{"formula": "copper", "sg": "Fm-3m", "case": "cleavage along a (111) plane doped with Mn at Cu sites, Mn coverage 9.04 atoms nm⁻² or 1 per 2 primitive 1×1 cells, no net cell charge, cleavage through a 2.06 Å interlayer gap", "xc": "r2SCAN meta-GGA", "energy per unit area to pull the two half-crystals rigidly apart by 2.2 Å [J/m2]": 2.871, "energy per unit area to pull the two halves far apart without relaxation [J/m2]": 3.136}